According to PBEsol, the (010) surface of In2GaAlP4 [Cm] (8.0 Å film) has a calculated E_g of 1.7 eV. When bulk Al0.25Ga0.25In0.5P (alloy, F-43m) is measured, the band gap is 2.25 eV (disordered alloy, at direct-indirect crossover composition).
According to HSE06@PBE, a (110)-oriented BeZnO₂ surface [I-42d, no. 122] (4.6 Å thick film) has a calculated E_g of 4.4 eV.